First-principles data

We ran RPBE on rescaled r2SCAN geometries on cleavage fracture along a (10-10) sheet of C_i defects in TaN (space group P-6m2, hexagonal) (WC-type, C at 2.95 atoms/nm² (1 per 4 primitive cells of the plane), neutral cell, cleavage between planes 1.70 Å apart, N outermost on one fracture face and Ta on the other) (remark: not checked against measurements; may be of another magnetic state) and found that its change in the work of rigid separation from the pure host value, per carbon atom is -2.79 eV, its σ_max of the rigid traction–separation curve (estimated at the r²SCAN peak position) is 52.0 GPa and its peak traction change Δσ_max/σ_max,0 relative to the pure crystal (estimated at the r²SCAN peak opening) is -6.0 %.